DFT results

crystal; system; method; remark; result
tetragonal (P42/nmc) Hf0.5Zr0.5O2:Y,F with Y at a cation-site fraction of 12.5% and F at an anion-site fraction of 6.25%; cell and ions relaxed to zero stress, single Hf14Zr14Y4O60F4 SQS cell; HSE06; "not checked against measurements; the tetragonal cell is distorted, and is tetragonal only on average"; theoretical band gap (counting any defect levels) 5.72 eV
perovskite cell of 8 CaTiO3 units with co-substitution of 2 Ca by Sr and 2 Ti by Hf; single special quasi-random cell, stress-free bulk, Cc; HSE06 on r²SCAN+rVV10 geometries; not checked against measurements; theoretical band gap 4.27 eV
HfO2 (polar orthorhombic, No. 29) doped with Ca and Nb on 3.12% and 6.25% of the cation sites respectively; at zero stress, one Hf29Nb2CaO64 SQS realization, spatially uniform switching, roles of polar and spacer layers exchanged; HSE06 on r²SCAN+rVV10 geometries; another path to the same state is lower; theoretical band gap (at the transition state) 5.06 eV
rock-salt GaN co-doped with 25 at.% Zn and 25 at.% Ge (cation basis); cell and ions relaxed to zero stress, single Ga24Zn12Ge12N48 SQS cell; HSE06 on r²SCAN+rVV10 geometries; this method missed its lab check; theoretical band gap (counting any defect levels) 1.55 eV
parallel bilayer of GaSe-type AlS on GaS in AbbA BccB stacking; bottom-up stacking notation, uppercase anions, strained into a commensurate 1×1 cell; HSE06 on r²SCAN+rVV10 geometries; not checked against measurements; theoretical band gap 2.58 eV
rock-salt SrO supercell with 1 of its 16 Sr atoms replaced by Ba; stress-free, space group Im-3m; DD-PBE0 on r²SCAN+rVV10 geometries; not checked against measurements; theoretical band gap 5.36 eV
perovskite cell of 8 CaTiO3 units with co-substitution of 1 Ca by Na and 1 O by F; min-energy config. found, stress = 0, SG Pm; DD-PBE0 on r²SCAN+rVV10 geometries; not checked against measurements; theoretical band gap 3.98 eV
nonpolar orthorhombic Pbcn HfO2 co-doped with 6.25% La on the cation sublattice and 3.12% H on the anion sublattice; cell and ions relaxed to zero stress, single Hf30La2O62H2 SQS cell; r2SCAN; not checked against measurements; theoretical band gap (counting any defect levels) 5.09 eV
antipolar Pbca-ZrO2 with 6.25% of the host cations replaced by gallium and 1.56% of the oxygen sites left vacant to compensate; coherent with the (001) plane of the polar phase at 0% biaxial strain, in its own most stable orientation, one SQS supercell (Zr30Ga2O63); r2SCAN; not checked against measurements; theoretical band gap (counting any defect levels) 4.10 eV
HfO2 (polar orthorhombic, No. 29) doped with Ca and Nb on 6.25% and 12.5% of the cation sites respectively; σ = 0, Hf26Nb4Ca2O64 SQS (one configuration), homogeneous P reversal through P4_2/nmc; HSE06 on r²SCAN+rVV10 geometries; the tetragonal structure is distorted; theoretical band gap (at the transition state) 4.55 eV
wz-Al0.75Sc0.25N:Ca,Ti with 8.33% Ca and 8.33% Ti as percentages of all cation sites; stress-free, single Al28Sc12Ti4Ca4N48 special quasirandom structure, collective polarization reversal through the hexagonal-BN-like intermediate; HSE06 on r²SCAN+rVV10 geometries; -; theoretical band gap (at the transition state) 2.27 eV
bilayer of PtSSe (S-Pt-Se from the bottom) on PtS2 in AbC BaC stacking; bottom-up stacking notation, uppercase anions, strained into a commensurate 1×1 cell; HSE06 on r²SCAN+rVV10 geometries; not checked against measurements; theoretical band gap 1.66 eV
ZrO2 (polar orthorhombic, No. 29) doped with Al and Ta on 6.25% and 6.25% of the cation sites respectively; (001) film, -2% biaxial strain, one Zr28Al2Ta2O64 SQS, lowest-barrier unconstrained switching path found, 32 f.u.; HSE06 on r²SCAN+rVV10 geometries; -; theoretical band gap (at the transition state) 5.24 eV
rock-salt AlN co-doped with 37.5 at.% Mg and 12.5 at.% Mo (cation basis); cell and ions relaxed to zero stress, single Al24Mg18Mo6N48 SQS cell; r2SCAN; the same calculation in HSE06 missed its lab check; theoretical band gap (counting any defect levels) 0.83 eV
polar orthorhombic (Pca21) Hf0.5Zr0.5O2 with La on 6.25% of the cation sites and H on 3.12% of the anion sites; stress-free, one quasi-random Hf15Zr15La2O62H2 cell; HSE06; not checked against measurements; theoretical band gap (counting any defect levels) 5.57 eV
wurtzite AlN with Mg on 16.7% of the cation sites and Zr on 16.7% of the cation sites; (0001) film at +2% biaxial strain, one quasi-random Al32Mg8Zr8N48 cell, lowest unconstrained path found for polarization reversal in 48 formula units; HSE06 on r²SCAN+rVV10 geometries; -; theoretical band gap (at the transition state) 3.05 eV
Ce-doped t-HfO2 (P42/nmc, 12.5% Ce on cation sites); coherent with the (111) plane of the polar phase at 0% biaxial strain, in its own most stable orientation, one SQS supercell (Hf28Ce4O64); PBEsol; "not checked against measurements; the tetragonal cell is distorted, and is tetragonal only on average"; theoretical band gap (counting any defect levels) 2.02 eV
(Be, Si) co-doped layered hexagonal AlN with 4.17% Be and 4.17% Si on the cation sites, layers held flat; cell and ions relaxed to zero stress, single Al44Be2Si2N48 SQS cell; PBEsol; the same calculation in HSE06 missed its lab check; theoretical band gap (counting any defect levels) 3.21 eV
bilayer of PtSSe (Se-Pt-S from the bottom) on H-MoTe2 in AbA CaB stacking; bottom-up stacking notation, uppercase anions, strained into a commensurate 1×1 cell; HSE06 on r²SCAN+rVV10 geometries; not checked against measurements; theoretical band gap 1.34 eV
anatase TiO2 supercell of 16 formula units with 1 P substituting for Ti and 1 N for O; space group P1, fully optimized lattice, most stable atomic arrangement found; PBEsol; not checked against measurements; theoretical band gap 1.97 eV
(Zn, Hf) co-doped layered hexagonal Al0.67Sc0.33N with 2.08% Zn and 2.08% Hf on the cation sites, layers held flat; cell and ions relaxed to zero stress, single Al30Sc16HfZnN48 SQS cell; LDA; the same calculation in HSE06 missed its lab check; theoretical band gap (counting any defect levels) 1.55 eV
Ti-substituted Hf0.75Zr0.25O2 (monoclinic, P21/c) with a Ti cation fraction of 6.25%; cell and ions relaxed to zero stress, single Hf23Zr7Ti2O64 SQS cell; HSE06; not checked against measurements; theoretical band gap (counting any defect levels) 4.70 eV
(Li, P) co-doped layered hexagonal GaN with 12.5% Li and 12.5% P on the cation sites, layers held flat; cell and ions relaxed to zero stress, single Ga36Li6P6N48 SQS cell; PBEsol; the same calculation in HSE06 missed its lab check; theoretical band gap (counting any defect levels) 0.47 eV
(Sr, Nb) co-doped monoclinic HfO2 (P21/c) with 6.25% Sr and 12.5% Nb on the cation sites; cell and ions relaxed to zero stress, single Hf26Nb4Sr2O64 SQS cell; LDA; not checked against measurements; theoretical band gap (counting any defect levels) 2.99 eV